Simulation summary

[r2SCAN meta-GGA] α-LiAlO₂, uniaxially strained by -1% along [0001]: energy relative to the unstrained cell = 0.680 meV/atom, uniaxial stress, positive in tension = -2.743 GPa
[PET-MAD-S 1.6 (machine-learned potential)] Ta₅MoN₆ (P-6m2, No. 187), under biaxial strain of +2.4% in the (0001) plane, other dimensions fixed: energy relative to the unstrained cell = 24.76 meV/atom, mean in-plane stress, positive in tension = 15.04 GPa
[CHGNet 0.3.0 (machine-learned potential)] rock-salt SnAs (Fm-3m, No. 225), [110]–[001] shear strain: +2.4%: energy relative to the unstrained cell = 0.050 meV/atom, shear stress = 0.028 GPa
[Stillinger-Weber (force field)] Zn2SSe (P-4m2), +1.5% biaxial strain in the (110) plane, other dimensions held: energy relative to the unstrained cell = 5.627 meV/atom, mean in-plane stress, positive in tension = 2.723 GPa
[PET-OMat-S (machine-learned potential)] CoAgAl2 (P4/mmm), -2% biaxial strain in the (001) plane: energy relative to the unstrained cell = 5.244 meV/atom, mean in-plane stress, positive in tension = -2.730 GPa
[rigid-ion Morse (force field)] GeSi₂O₆ (C2, No. 5), +2% uniaxial deformation along [001], cell otherwise fixed: energy relative to the unstrained cell = 1.268 meV/atom, uniaxial stress, positive in tension = 1.458 GPa
[rev-vdW-DF2] Pt₃S₄Se₂ (P-3m1, No. 164), (0001) plane strained biaxially by +1.5% (remark: doubtful: it includes the strain energy of another functional's geometry): energy relative to the unstrained cell = 12.61 meV/atom
[LAK] cubic perovskite KNbO₃, (001) plane strained biaxially by +2.25%: energy relative to the unstrained cell = 16.34 meV/atom, mean in-plane stress, positive in tension = 8.877 GPa
[PET-OMat-S (machine-learned potential)] Pb₃HfNb₂O₉ (Cmmm, No. 65), (001) plane strained biaxially by -1%: energy relative to the unstrained cell = 3.123 meV/atom, mean in-plane stress, positive in tension = -3.639 GPa
[DFT (PBEsol)] Ti₂Nb₃CN₄ (Immm, No. 71), (010) plane strained biaxially by -1.2% (remark: doubtful): energy relative to the unstrained cell = 7.457 meV/atom
[MACE-MPA-0 (machine-learned potential)] WMoGeSi3 (Amm2), +3% uniaxial strain along [100]: energy relative to the unstrained cell = 18.30 meV/atom, uniaxial stress, positive in tension = 13.66 GPa
[DFT (PBE)] HfZrS₄, nanosheet, +3.6% uniaxial strain along the shortest lattice vector, other dimensions fixed: energy relative to the unstrained cell = 11.39 meV/atom, uniaxial stress, positive in tension = 2.529 N/m
[MEAM (force field)] MnFeNi₂ (Pmmm, No. 47), [010]–[001] shear strain: +3.6% (remark: not the ground state): energy relative to the unstrained cell = 3.671 meV/atom, shear stress = 2.816 GPa
[DFT (PBEsol)] Ruddlesden–Popper Li₂SrNb₂O₇ (I4/mmm, No. 139), under biaxial strain of +3% in the (001) plane, other dimensions fixed: energy relative to the unstrained cell = 24.78 meV/atom, mean in-plane stress, positive in tension = 10.96 GPa
[DFT (PBEsol)] α-LiFeO2-type LiInO₂, (001) plane strained biaxially by +1.2%: energy relative to the unstrained cell = 2.003 meV/atom, mean in-plane stress, positive in tension = 2.559 GPa
[PET-MAD-S 1.6 (machine-learned potential)] Sr₂SnTiO₆ (I4/m, No. 87), under biaxial strain of -1.5% in the (100) plane, other dimensions fixed: energy relative to the unstrained cell = 7.670 meV/atom, mean in-plane stress, positive in tension = -6.719 GPa